DFT results

## CaPtCuSi$_2$ (space group I-4m2, tetragonal)
DFT-r2SCAN results
interband ε2 (3 eV): 9.4
interband ε2 (5 eV): 6.6

## Nb$_2$Pd$_4$Au$_3$ (space group C2/m, monoclinic)
DFT-r2SCAN results
interband ε2 (0.5 eV): 50
interband ε2 (0.75 eV): 38
interband ε2 (1 eV): 36
interband ε2 (1.25 eV): 32
interband ε2 (1.5 eV): 33
interband ε2 (2 eV): 25

## RbNaPdSb$_2$ (space group Cmcm, orthorhombic)
r²SCAN+rVV10 results
interband ε2 (3 eV): 6.4
interband ε2 (5 eV): 3.8

## ZrIrPtZn (space group I-4m2, tetragonal)
DFT-r2SCAN results
interband ε2 (0.5 eV): 10
interband ε2 (0.75 eV): 14
interband ε2 (1 eV): 14
interband ε2 (1.25 eV): 12
interband ε2 (1.5 eV): 18
interband ε2 (2 eV): 22